First-principles data

[r2SCAN meta-GGA] Zn2Zr3La2 (space group R3m, #160): maximum ρλ over the transport axes = 86.8 ×10⁻¹⁶ Ω m²